DFT results

optB88-vdW gives the neutral Ru self-interstitial (Ru_{i}) in SrCaRu2Ge2 (No. 99) (24-site supercell) an electronic DOS in a window of about ±0.4 eV centered on the Fermi energy of 0.510 states/eV per atom.